Calculated properties

BEEF-vdW gives Li9NTe3 [Pm-3m] a K0 of 36 GPa.
PET-OMat-S+D3(BJ) (machine-learned potential) gives tetragonal trizinc diphosphide ([001] axis strained uniaxially by -2.4%) an E_strain of 2.072 meV atom⁻¹ and an axial stress under uniaxial loading (tensile positive) of -1.492 GPa.